Computed values

Within HSE06, the Y-vacancy pair (Y_Zr–V_O) in baddeleyite (zirconium dioxide) (charge 0, spin 1/2, on the O site with 3 Zr at a mean 2.09 Å, about C1 symmetry, nucleus: O with 4 Zr at 2.09 to 2.27 Å, 4.99 Å from the atom with the most spin) is found to have a principal ¹⁷O hyperfine value (smallest in size) of -5.07 MHz, a principal ¹⁷O hyperfine value (middle in size) of -5.17 MHz, a principal ¹⁷O hyperfine value (largest in size) of -9.17 MHz and a core-polarization part of the isotropic ¹⁷O hyperfine coupling of 0.80 MHz.

Within LAK on r2SCAN geometries, an O atom (bonded to 2 Ga and 1 Zn; 3.94 Å from the defect) at an O vacancy (charge +2; the missing O was bonded to 1 In and 2 Ga; nearest metals Ga at 2.1 Å, In at 2.1 Å, Ga at 2.6 Å, Ga at 3.0 Å and In at 3.5 Å) in amorphous In-Ga-Zn oxide (In:Ga:Zn = 1:4:1) (remark: such values missed their lab check; a learned potential made the glass) is found to have a quadrupole coupling C_Q of ¹⁷O of 6.03 MHz.

Within transition-state theory on RPBE//r2SCAN+rVV10, the etch step (*N)2(*NH)SiH + HCl(g) → (*N)2(*NH)SiCl + H2(g) (HCl replacing H) on β-Si3N4(0001) with 6.0 NH2 and 6.0 NH per nm² (1.50 nm² cell) (remark: r2SCAN+rVV10 missed its lab check on barriers; a higher saddle may lie on the way) is found to have a log10 of the rate of crossing the barrier in s⁻¹ (from the gas at 1 Torr, per free site, 250 °C) of -9.9 and a log10 of the rate of crossing the barrier in s⁻¹ (from the gas at 1 Torr, per free site, 600 °C) of -4.6.

The reaction Ba* + F* + HCl(g) → BaCl* + HF(g) at a top Ba atom (originally bonded to 7 F) on BaF2(111) (1.48 nm² cell) was studied in HSE06-D3(BJ)//r2SCAN+rVV10 (remark: not checked against measurements), where its reaction energy of the ligand's uptake equals -0.45 eV.

An O atom (bonded to 1 In and 2 Ga; 3.38 Å from the defect) at interstitial H (charge +1; as a hydroxyl; nearest metals Ga at 2.4 Å, In at 2.5 Å, Ga at 2.5 Å, Ga at 2.8 Å and Ga at 3.0 Å) in a-In–Ga–Zn–O with cation ratio In:Ga:Zn = 2:3:1 was studied in LAK on r2SCAN geometries (remark: such values missed their lab check; a learned potential made the glass; includes a lasting rearrangement of the glass), where its quadrupole coupling C_Q of ¹⁷O equals 4.35 MHz.

Within HSE06 at r2SCAN's lattice, the B-Mg pair (B_Al–Mg_Al) in wurtzite aluminum nitride (P6₃mc) (charge +1, Cs symmetry, local vibrational mode: the 2nd highest of 2) (remark: may lie within the host's longitudinal optical band) is found to have a harmonic wavenumber of 972 cm-1.

An ordered monolayer of the carboxylic acid C13H10O2 (R-COOH → RCOO* + H*, R = biphenyl-4-yl, H* on a surface anion) on clean rutile SnO₂(110) (molecular coverage 3.11 nm⁻², 2 per periodic cell) was studied in rev-vdW-DF2 (remark: this kind of calculation missed its lab check; sensitive to the slab's thickness), where its monolayer thickness (from the uncoated surface's top atom to the molecules', not counting H) equals 8.1 Å.

Within optB88-vdW//rev-vdW-DF2, HCOOH* + Cl* → HCOO* + HCl* on Ru(0001) predosed to 5.9 Cl per nm² (supercell area of 1.02 nm²) (remark: not checked against measurements) is found to have a reaction energy (each species adsorbed separately) of 0.28 eV.

The reaction Mg* + 2 F* + 2 Hdmae(g) → Mg vacancy + Mg(dmae)2(g) + 2 HF(g) (dmae = 2-dimethylaminoethoxide) at a top Mg atom (originally bonded to 5 F) on (110) surface of MgF₂ (1.58 nm² supercell) was studied in rev-vdW-DF2//r2SCAN+rVV10 (remark: r2SCAN+rVV10 missed its lab check on which materials etch), where its overall reaction energy per atom removed equals 5.40 eV.

Within r2SCAN+rVV10, wurtzite AlN with 8.33% Mg and 8.33% Hf on the cation sublattice ((0001) thin film, in-plane biaxial strain -2%, one Al₄₀Mg₄Hf₄N₄₈ quasirandom supercell, homogeneous ferroelectric switching along the path through the planar h-BN-like configuration) is found to have a volume per cation site (at the transition state) of 19.22 Å³, a c/a ratio (at the transition state) of 1.479 and a theoretical band gap (at the transition state) of 2.39 eV.

Within HISS, a Si dangling bond (backed by three C) near the interface of SiO2 on the polar faces of 4H-SiC (0.8 Å into the 4H-SiC from interface 1, the Si face, (0001), of 4H-SiC against SiO2, total charge 0, reaction: among the atoms of Si-H + H2S, a step that breaks Si-H and S-H and forms Si-H, Si-S and O-H) (remark: one path at one site in one model; a more direct path may be much lower; not checked against measurements) is found to have a forward barrier of 1.66 eV and a reverse barrier of 0.62 eV.

an extra F atom in amorphous Ta50C25N25 (in one cell, at the most stable site, with nearby atoms Ta 2.24, Ta 2.25, Ta 2.27, Ta 2.52, N 2.57 Å away, without zero-point energy) was studied in r2SCAN (remark: not checked against measurements; the glass itself settled at a site, which makes this unsure; a most stable site has a host atom moved to another place, and a lower one may have been missed; a learned potential made the glass), where its solution energy at the most stable site (per atom, from F2 gas) equals -3.90 eV.